First-principles data

## Pca21 Hf0.5Zr0.5O2(001) capacitor with NiO2-terminated LaNiO3(001) electrodes under short-circuit boundary conditions, 8 cation planes thick, ordered alloy, cubic perovskite LaNiO3 strained to fit the film, abrupt single-domain model, polarization counted from cubic fluorite, at the interface that the polarization points away from
r2SCAN+rVV10 results
remark: not checked against measurements; the electrode is strained by up to 6.2%; an electrode reconstructed
O(film)–Ni(electrode) contacts per unit interface area: 7.6 per nm²
d_min(O_film–Ni_electrode): 1.76 Å
average length of interfacial contacts between O atoms of the film and Ni atoms of the electrode: 1.76 Å
Hf(film)–O(electrode) contacts per unit interface area: 3.8 per nm²
d_min(Hf_film–O_electrode): 2.30 Å
average length of interfacial contacts between Hf atoms of the film and O atoms of the electrode: 2.30 Å

## Pca21 HfO2(001) capacitor with NiO2-terminated LaNiO3(001) electrodes under short-circuit boundary conditions, 8 cation planes thick, cubic perovskite LaNiO3 strained to fit the film, abrupt single-domain model, polarization counted from cubic fluorite, at the interface that the polarization points away from
r2SCAN+rVV10 results
remark: not checked against measurements; the electrode is strained by up to 6.6%; an electrode reconstructed
O(film)–Ni(electrode) contacts per unit interface area: 7.6 per nm²
d_min(O_film–Ni_electrode): 1.76 Å
average length of interfacial contacts between O atoms of the film and Ni atoms of the electrode: 1.76 Å
Hf(film)–O(electrode) contacts per unit interface area: 7.6 per nm²
d_min(Hf_film–O_electrode): 2.28 Å
average length of interfacial contacts between Hf atoms of the film and O atoms of the electrode: 2.28 Å

## a shorted capacitor of tetragonal (P4mm) KNbO3 (001) between NiO2-ended LaNiO3(001) electrodes, 17 cation planes thick, ending in KO, cubic perovskite LaNiO3 strained to fit the film, abrupt single-domain model, at the interface that the polarization points toward
r2SCAN+rVV10 results
remark: not checked against measurements
O(film)–Ni(electrode) contacts per unit interface area: 6.3 per nm²
d_min(O_film–Ni_electrode): 1.85 Å
average length of interfacial contacts between O atoms of the film and Ni atoms of the electrode: 1.85 Å
K(film)–O(electrode) contacts per unit interface area: 25.4 per nm²
d_min(K_film–O_electrode): 2.81 Å
average length of interfacial contacts between K atoms of the film and O atoms of the electrode: 2.81 Å

## a shorted capacitor of tetragonal (P4mm) BaTiO3 (001) between Ni-ended NiAl(001) electrodes, 17 cation planes thick, ending in TiO2, CsCl-type NiAl strained to fit the film, abrupt single-domain model, at the interface that the polarization points toward
r2SCAN+rVV10 results
remark: not checked against measurements
O(film)–Ni(electrode) contacts per unit interface area: 12.7 per nm²
d_min(O_film–Ni_electrode): 1.89 Å
average length of interfacial contacts between O atoms of the film and Ni atoms of the electrode: 1.89 Å
Ti(film)–Ni(electrode) contacts per unit interface area: 25.4 per nm²
d_min(Ti_film–Ni_electrode): 2.72 Å
average length of interfacial contacts between Ti atoms of the film and Ni atoms of the electrode: 2.72 Å

## short-circuited Ni/o-Hf0.5Zr0.5O2/Ni heterostructure (polar Pca2_1 phase, all layers (111)-oriented), 6 cation planes thick, ordered alloy, fcc Ni strained to fit the film, abrupt single-domain model, polarization counted from cubic fluorite, at the interface that the polarization points away from
r2SCAN+rVV10 results
remark: not checked against measurements
O(film)–Ni(electrode) contacts per unit interface area: 13.3 per nm²
d_min(O_film–Ni_electrode): 1.94 Å
average length of interfacial contacts between O atoms of the film and Ni atoms of the electrode: 2.04 Å
Zr(film)–Ni(electrode) contacts per unit interface area: 15.5 per nm²
d_min(Zr_film–Ni_electrode): 2.85 Å
average length of interfacial contacts between Zr atoms of the film and Ni atoms of the electrode: 3.10 Å